Simulation summary

## ordered Sn₀.₂₅Si₀.₇₅ in Pmn2₁
SevenNet-0 (machine-learned potential) results
average volume per atom: 23.7 A^3/atom